Computed values

crystal	space group	theory	small-sphere absorption in water over the 400–700 nm range [μm²/μm³]	small-sphere absorption in water over the 700–1350 nm range [μm²/μm³]
Sr3Zn2In	No. 123	DFT (r2SCAN)	34	7.3